PET-MAD-S 1.6 (machine-learned potential) predicts that Ag1 Na1 Ra1 S4 Si1 (space group #5) has a volume of 24.9 Å³/atom.
r2SCAN gives a (11-20) slab of Co1 Cu1 P2 Sr2 (space group #187) (3.9-Å-thick slab) an electron affinity of 2.36 eV.
PBEsol predicts that Co7 Ni5 Pd4 (space group #25) has a lattice constant a of 2.569 Å, a lattice constant b of 4.119 Å and a lattice constant c of 17.54 Å.
r2SCAN predicts that SrIrSi (space group P4/nmm) has a volume of 24.6 Å³/atom.